Calculated properties

formula  symmetry  theory  result
rhombohedral Cu$_{2}$SnSb  R3m  MS1  electronic density of states near the Fermi level (within about 0.2 eV) 0.407 states/eV per atom; ⟨v$_{F}$⟩ 9.628 10⁵ m/s
monoclinic V$_{2}$Ti$_{2}$CN  Pm  r2SCAN+D3(BJ)  electronic density of states near the Fermi level (within about 0.2 eV) 0.519 states/eV per atom